molybdenum disilicide [I4/mmm], randomly distributed Mo_Si substitutional defects, 12.2 per 100 lattice sites, or 18% of the Si sites, begun with parallel moments, atoms at rest, averaged over directions, two spin channels in parallel by LDA + Kubo-Greenwood on PBEsol geometries (remark: the true value may be far higher, owing to localization; the host has few or slow carriers, so it may be off severalfold; run without spin, though such a defect may be magnetic; a cell changed shape, which a film might not allow; relaxed without spin) => residual resistivity 313 μΩ cm, residual resistivity per defect concentration 26 μΩ cm per % of sites
molybdenum [Im-3m], randomly distributed W_Mo substitutional defects, 6.0 per 100 lattice sites, atoms at rest, averaged over directions by LDA + Kubo-Greenwood on PBEsol geometries (remark: the extrapolation to zero broadening is over 20% unsure; may be somewhat high, as the method gives the perfect crystal a resistivity too; spin-orbit coupling, which is left out, would probably raise it) => residual resistivity 0.35 μΩ cm, residual resistivity per defect concentration 0.058 μΩ cm per % of sites
ruthenium aluminide [Pm-3m], disorder due to antisite defects, long-range order parameter 0.75, where 1 is ordered and 0 random, begun with parallel moments, atoms at rest, averaged over directions, two spin channels in parallel by LDA + Kubo-Greenwood on PBEsol geometries (remark: not checked against measurements; spin mixing could raise it) => residual resistivity 160 μΩ cm
copper [Fm-3m], randomly distributed Ti_Cu substitutional defects, 5.8 per 100 lattice sites, atoms at rest, averaged over directions by r2SCAN + Kubo-Greenwood on PBEsol geometries => residual resistivity 64.6 μΩ cm, residual resistivity per defect concentration 11 μΩ cm per % of sites
IrAl [Pm-3m], nitrogen atoms inserted at random interstitial positions, 11.8 per 100 lattice sites, begun on the site that a learned potential chose, atoms at rest, averaged over directions by PBEsol + Kubo-Greenwood (remark: not checked against measurements; spin-orbit coupling, which is left out, would probably raise it; the interstitials may not be on their most stable site; another site could change it twofold or more; many interstitials left their starting site) => residual resistivity 194 μΩ cm, residual resistivity per defect concentration 16 μΩ cm per % of sites
rhodium metal [Fm-3m], randomly distributed Mg_Rh substitutional defects, 2.9 per 100 lattice sites, atoms at rest, averaged over directions by r2SCAN + Kubo-Greenwood on PBEsol geometries => residual resistivity 9.2 μΩ cm, residual resistivity per defect concentration 3.2 μΩ cm per % of sites
cobalt disilicide [Fm-3m], randomly distributed Cu_Co substitutional defects, 5.8 per 100 lattice sites, or 17% of the Co sites, atoms at rest, averaged over directions by PBEsol + Kubo-Greenwood (remark: the extrapolation to zero broadening is over 20% unsure) => residual resistivity 8.8 μΩ cm, residual resistivity per defect concentration 1.5 μΩ cm per % of sites
amorphous Co<sub>50</sub>Mo<sub>50</sub> (a-Co<sub>50</sub>Mo<sub>50</sub>), melt-quenched, begun with parallel moments, atoms at rest, two spin channels in parallel by PBEsol + Kubo-Greenwood (remark: this method missed its lab check on glasses; spin mixing could raise it; a learned potential made the glass) => residual resistivity 108 μΩ cm
amorphous W<sub>54</sub>B<sub>36</sub>N<sub>10</sub> (a-W<sub>54</sub>B<sub>36</sub>N<sub>10</sub>), melt-quenched, atoms at rest by LDA + Kubo-Greenwood on PBEsol geometries (remark: the same calculation in r2SCAN missed its lab check on glasses; some light atoms bonded to each other; a learned potential made the glass) => residual resistivity 171 μΩ cm
CaSi2 [R-3m], antisite disorder, long-range order parameter 0.75, where 1 is ordered and 0 random, atoms at rest, averaged over directions by PBEsol + Kubo-Greenwood (remark: not checked against measurements; the true value may be far higher, owing to localization; functionals differ widely on it; the lattice partly rebuilt itself on relaxing) => residual resistivity 548 μΩ cm
Ta [Im-3m], randomly placed Zr atoms on Ta sites, 3.0 per 100 lattice sites, atoms at rest, averaged over directions by r2SCAN + Kubo-Greenwood on PBEsol geometries (remark: spin-orbit coupling, which is left out, would probably raise it) => residual resistivity 3.0 μΩ cm, residual resistivity per defect concentration 1.0 μΩ cm per % of sites
amorphous Ti<sub>72</sub>Si<sub>18</sub>O<sub>10</sub> (a-Ti<sub>72</sub>Si<sub>18</sub>O<sub>10</sub>), melt-quenched, atoms at rest by LDA + Kubo-Greenwood on PBEsol geometries (remark: the same calculation in r2SCAN missed its lab check on glasses; a learned potential made the glass) => residual resistivity 186 μΩ cm
zirconium trialuminide [I4/mmm], fluorine atoms inserted at random interstitial positions, D023 structure, 5.8 per 100 lattice sites, atoms at rest, averaged over directions by r2SCAN + Kubo-Greenwood on PBEsol geometries (remark: not checked against measurements) => residual resistivity 92.0 μΩ cm, residual resistivity per defect concentration 16 μΩ cm per % of sites
trinickel aluminide [Pm-3m], randomly distributed Ni_Al substitutional defects, 2.9 per 100 lattice sites, or 12% of the Al sites, begun with parallel moments, atoms at rest, averaged over directions, two spin channels in parallel by r2SCAN + Kubo-Greenwood on PBEsol geometries (remark: the extrapolation to zero broadening is over 20% unsure; may be somewhat high, as the method gives the perfect crystal a resistivity too; spin mixing could raise it; spin-orbit coupling, which is left out, would probably raise it; functionals differ widely on it; any ferromagnetism of this host is weak, and may not be real; this functional tends to overestimate metals' moments) => residual resistivity 18.1 μΩ cm, residual resistivity per defect concentration 6.3 μΩ cm per % of sites